Simulation summary

Task: estimate the r²SCAN result for an isolated sheet of MnC2O6 [R-3] (2 layers).
Answer: ionization energy 8.10 eV

Q: What does r2SCAN+rVV10 give for a sheet of Hf4ZrS4Se6?
A: The ionization energy is 6.14 eV.

Q: What does HSE give for a (100)-oriented In2PAs surface [Pmn21] (4.2 Å film)?
A: The ionization energy is 5.66 eV.

Q: What does r²SCAN give for the (100) surface of CuIrS2 [C2/m] (17.5 Å film)?
A: The ionization energy is 4.16 eV.

Q: What does r²SCAN give for a (11-20)-oriented AlAgSe2 surface [R-3m] (5.6 Å film)?
A: The ionization energy is 5.78 eV.

Task: estimate the HSEsol result for tellurium incorporated on the sulfur sublattice in a sheet of NbS2H (1 in 18) (remark: doubtful).
Answer: ionization energy 7.09 eV

Task: estimate the rev-vdW-DF2 result for a (101)-oriented TlSe-type InTlTe2 surface (5.4 Å film).
Answer: ionization energy 5.07 eV

Q: What does r2SCAN+D3(BJ) give for a (100)-oriented AlCaSiN3 surface [P21] (9.8 Å film)?
A: The ionization energy is 3.85 eV.

Q: What does r²SCAN give for a (010)-oriented NbGaO4 surface [P2/c] (11.1 Å film)?
A: The ionization energy is 7.70 eV.

Q: What does r²SCAN give for a (010)-oriented Bi2Te2Se surface [P21/m] (6.5 Å film) (remark: doubtful: the cell's symmetry or starting geometry may have kept it from a lower structure)?
A: The ionization energy is 5.12 eV.

Q: What does HSE give for the (100) surface of NbAsO5 [P4/n] (13.2 Å film)?
A: The ionization energy is 9.04 eV.

Q: What does r²SCAN give for a (110)-oriented AlIrZrMg surface [F-43m] (4.5 Å film)?
A: The ionization energy is 3.88 eV.